crystal	space group	system	method	density of electronic states g(E) within roughly 0.4 eV on either side of the Fermi level [states/eV per atom]
Ca4WSnO8	P4/mmm	in the Sr4WSnO8 lattice	r²SCAN	0.184
Cd3Zn3SeTe5	P2/m	-	LDA	0.375